DFT-HSE06 gives neutral interstitial copper in RaCoTeO<sub>6</sub> in P312 (27 atoms per supercell) a net spin magnetic moment per cell of 2 μB and a largest local spin magnetic moment μ<sub>spin</sub> of 0.552 μB.